DFT results

According to DFT-PBEsol, a F atom occupying a Se lattice site in zincblende ZnSe (charge state +1, F relaxed off-center) has a F–Zn distance for the 2 nearest Zn atoms among the neighbors of F and of its initial site of 2.02 Å, a fluorine–zinc separation (3rd closest Zn atom neighbouring F or its initial position) of 3.32 Å and an interatomic distance between F and the 4th nearest of the zinc atoms neighboring it or its starting position of 3.33 Å.